DFT results

[WC] tetragonal NaVO₂S in P4/mmm, at the lattice parameters of NaTaO₂S: maximum local spin moment = 0.000 Bohr magnetons
[SevenNet-l3i5+D3(BJ) (machine-learned potential)] monoclinic PbZn₃Se₂Te₂ in Cm, under biaxial strain of +1.2% in the (010) plane: mean atomic volume = 28 Å3/atom